formula & symmetry & case & theory & remark & smallest-magnitude principal value of the ⁶⁹Ga hyperfine tensor [MHz] & gallium-69 hyperfine parameter along the principal axis of second-strongest coupling [MHz] & ⁶⁹Ga A-tensor eigenvalue of largest magnitude [MHz] \\
\hline
hexagonal GaN & - & pair made of iron at the gallium position and sulfur at the nitrogen position, charge +1, spin 5/2, about C3v symmetry, nucleus: Ga with 4 N at 1.94 to 1.96 Å, 3.23 Å from the atom with the most spin, mean of 6 alike & HSE06 & the isotropic part lacks core polarization & 5.93 & 6.60 & 9.67 \\
beta-Ga2O3 & C2/m & N on O's site next to interstitial Li, charge +1, spin 1/2, on the O site with 3 Ga at a mean 1.87 Å, about C1 symmetry, nucleus: Ga with 3 O at 1.84 to 1.87 Å and 1 N at 1.89 Å, 1.89 Å from the atom with the most spin & HSE06 & the isotropic part lacks core polarization & -118 & -126 & -128 \\